We ran HISS on As substituting for S in Zr3SSe4Te in P3m1 (1 in 4) (remark: doubtful: the average over energy may be far from the value at the Fermi level itself, and can even change the other way) and found that its density of states within about 0.4 eV of the Fermi level is 0.069 states/eV per atom.
We ran HLE17 on orthorhombic In₈P₇As in #47 and found that its density of states within about 0.4 eV of the Fermi level is 0.460 states/eV per atom.